| compound | system | functional | remark | mean ΔE_rxn from zero up to this coverage [eV] |
|---|---|---|---|---|
| reconstructed clean β-Si3N4(0001) surface after replacement of 4.0 N atoms per nm² with 3 Cl each | reaction N(surface) + 3/2 Cl2(g) → 3 Cl(surface) + 1/2 N2(g), 1.50 nm² cell | r²SCAN+rVV10 | not checked against measurements; a rebuilt layer, which a real surface needn't reach; its edge-sharing tetrahedra may be unusually reactive | -5.69 |
| surface formed by adsorbing 14.2 Br per nm² on clean NiSi(010) (Miller indices in the Pnma cell whose shortest axis is b) | reaction HBr(g) → Br(surface) + 1/2 H2(g), 1.13 nm² cell | rev-vdW-DF2//r²SCAN+rVV10 | not checked against measurements; a rebuilt layer, which a real surface needn't reach; the starting surface has a lower form | -0.83 |
| initially bare bixbyite In2O3(111), after replacing 1.7 O per nm² by S | reaction O(surface) + 1/2 S2(g) → S(surface) + 1/2 O2(g), 1.78 nm² cell | RPBE//r²SCAN+rVV10 | not checked against measurements | 0.49 |
| Si0.5Ge0.5(100)-(2×1) with one H per dimer atom, after substituting F for 0.8 H per nm² | reaction H(surface) + HF(g) → F(surface) + H2(g), 1.23 nm² cell | (RPA+rSE)@PBEsol//r²SCAN+rVV10 | r2SCAN+rVV10 missed its lab check on metals; one random arrangement of the alloy | -1.15 |